Computed values

Crystal	Symmetry	System	Functional	Remark	Formation energy from the elements [eV atom⁻¹]	expt.
CuInSSe	R3m	-	DFT (PBE)	-	-0.42	-
tetragonal ordered HfSn0.5Si0.5O4	I-4m2	-	SCAN	doubtful: it includes the strain energy of another functional's geometry	-3.03	-
monoclinic ordered BiSbS1.5Se1.5	Pm	-	PBE+D3	-	-0.33	-
SSe2SnTeZr	-	free-standing 2D crystal	SevenNet-l3i5 (machine-learned potential)	-	-0.79	-
monoclinic ordered In0.5Al0.5Sb	Cm	-	DFT (PBE)	-	0.04	-
tetragonal NaC (sodium carbide)	I41/acd	-	PET-OMat-S (machine-learned potential)	-	0.15	formation enthalpy 17.16 kJ/mol for Na2C2 (298 K)
RuPb2	P42/mnm	-	DFT (PBEsol)	-	0.31	-
rhombohedral ordered Hg0.8Zn0.2Te	R3m	-	DFT (PBEsol)	-	-0.18	-
monoclinic ordered MgSn0.5Si0.5N2	Pc	-	MACE-MPA-0 (machine-learned potential)	-	-0.81	-
Ge5SiN8	I-4	-	PBE+D3	doubtful: it includes the strain energy of another functional's geometry	-0.14	-
In3GaPAs2Sb	Pm	-	DFT (PBEsol)	-	-0.17	-
anti-CdI2-type dititanium oxide	-	-	DFT (PBEsol)	-	-1.93	-
monoclinic Tl2ZnCl4 (thallium tetrachlorozincate)	P21	-	AM05	-	-1.22	-
cubic BaO6PbSnZr	F-43m	-	DFT (r2SCAN)	doubtful: it includes the strain energy of another functional's geometry	-2.59	-
tetragonal KNa2S4Sb	I-42m	-	DFT (r2SCAN)	-	-1.00	-
monoclinic ordered GeS0.5Se0.5	P21/m	-	PET-MAD-S 1.6 (machine-learned potential)	doubtful: it includes the strain energy of another functional's geometry	-0.21	-